Calculated properties

1. YSbO4 [I41/amd]: DFT-r2SCAN calculated density 5.172 g/cm3, avg. NN distance r$_{NN}$ 1.946 Å, a-axis length 7.227 Å, lattice constant c 6.754 Å, ⟨d$_{NN}$⟩ (Sb site, 4-fold coordination) 1.878 Å
2. Li$_2$CdSiO$_4$ [C2/m], -1.2% (001) biaxial strain: DFT-PBEsol harmonic mean of the directional hole effective masses 1.237 m_0, strain energy E$_s$ 2.369 meV per atom, average of the two in-plane principal stresses (tension taken as positive) -2.937 GPa